First-principles data

A neutral He interstitial in Au₂Th in #191 (36-atom simulation cell) was studied in r²SCAN, where its DOS within ~0.4 eV of E_F equals 0.619 states/eV per atom.
Within r²SCAN, Ga₅NP₃As(100) surface in #44 (thickness t = 7.5 Å) is found to have an average nearest-neighbour interatomic distance of 2.220 Å, a slab thickness d between the centres of the outermost atoms of 6.850 Å and a minimum atomic pair distance r_min of 1.915 Å.